Computed values

InGaZnO4 quenched into the amorphous state at 270 K ps⁻¹, O atom (bonded to 3 In and 1 Zn at 1.96 to 2.37 Å), defect-free, quenched sample 6 by LAK on r2SCAN geometries (remark: such values missed their lab check; a learned potential made the glass) → electric quadrupole coupling constant C_Q of the O-17 nucleus 3.82 MHz